First-principles data

NaCP [Cm], at 0.5 GPa
functional: DFT (r2SCAN)
cell volume per atom: 21.6 Å³ per atom

GeSb6S10 [R-3m], at 0.5 GPa
functional: B1WC
calculated min. direct gap: 0.868 eV

Li₃InSc₈Ni₄ [I4/mmm, tetragonal]
functional: vdW-DF3-opt2
DOS near EF (about ±0.4 eV): 0.848 states/eV per atom

Sc₃GaAl₃N₇ [R3m, rhombohedral], +1% uniaxial strain along [1-100]
functional: PET-MAD-S 1.6 (machine-learned potential)
energy difference ΔE with respect to the unstrained lattice: 1.190 meV atom⁻¹
σ_uniaxial (tensile > 0): 3.837 GPa

Ga5Al3P8 [Amm2], -3% uniaxial strain along [001]
functional: DFT-PBEsol
cell volume per atom: 20.0 Å³ per atom

Hf₄Mn [Ibam, orthorhombic], +1% biaxial strain in the (001) plane
functional: BEEF-vdW
total magnetic moment per atom: 0.17 μ_B/atom

KRbCd₂Ir₂Cl₁₂ [C2, monoclinic], +2% uniaxial strain along [100]
functional: hybrid DFT (HSE06)
calculated band-gap energy: 3.82 eV

Ga2AlAsSe3 [Cm]
functional: SCAN+rVV10
electron effective mass: 0.12 mₑ

Cs₂PbF₂Br₂Cl₂ [Fmmm, orthorhombic]
functional: PET-MAD-S 1.6 (machine-learned potential)
remark: without LO-TO splitting
highest optical phonon frequency at Γ: 439 cm⁻¹

CsIBr₆ [R3̄, rhombohedral]
functional: MS1
remark: doubtful
directionally averaged hole effective mass (harmonic mean): 1.498 mₑ

Sr₃Ge₂O₇ [I4/mmm, tetragonal], -3% uniaxial strain along [110]
functional: rigid-ion Morse (force field)
energy difference ΔE with respect to the unstrained lattice: 9.158 meV atom⁻¹
σ_uniaxial (tensile > 0): -8.172 GPa

La₃InTe₆ [R3m, rhombohedral]
functional: PET-OMAD-S+D3(BJ) (machine-learned potential)
cell volume per atom: 33.0 Å³ per atom

Co₃Pt₂ [P3̄m1, trigonal], -0.75% biaxial strain in the (0001) plane
functional: rSCAN
DOS near EF (about ±0.2 eV): 0.834 states/eV per atom
DOS spin polarization near EF: -40.37 %
largest atomic spin magnetic moment: 2.004 μ_B

VPt₂SSe₅ [Cm, monoclinic]
functional: HSE06+D3(BJ)
total magnetic moment per atom: 0.11 μ_B/atom

Nb₃CrAl₂C₂ [P3m1, trigonal]
functional: hybrid DFT (HSE06)
cell volume per atom: 13.5 Å³ per atom

La₄OsRhFe₂Si₈ [Cm, monoclinic]
functional: optPBE-vdW
calculated band-gap energy: 0.00 eV